Calculated properties

With r2SCAN meta-GGA, we obtain for ZrMnSi (space group Pnma, orthorhombic) an rms displacement u_rms of Si along [100] at T = 298 K of 0.066 Å, an RMS atomic displacement (Si, b axis, 298 K) of 0.062 Å and a r.m.s. amplitude of thermal vibration of Si along the c-axis at T = 298 K of 0.072 Å.